Computed values

We ran SevenNet-0 (machine-learned potential) on Cd5SSe2Te2 (space group R3m, rhombohedral) (-0.5% uniaxial strain along [0001]) and found that its total energy per atom referenced to zero strain is 0.108 meV per atom and its uniaxial normal stress (compression negative) is -0.219 GPa.